Calculated properties

compound	space group	system	theory	result
I6 Rb2 Ru1(111) surface	No. 225	6.4 Å film	HISS	highest spin moment of any atom 1.898 Bohr magnetons
Mo4InGeC2	P-6m2	N substituting for C, 1 in 8	PBEsol	average DOS within approximately ±0.4 eV of the Fermi level 0.594 states/eV per atom